Computed values

- orthorhombic ScHf₂Rh₅ (space group Pbam): r²SCAN 400–700 nm absorption cross section per volume of a sphere in water in the small-particle limit 12 μm²/μm³, 700–1350 nm absorption cross section per volume of a sphere in water in the small-particle limit 4.6 μm²/μm³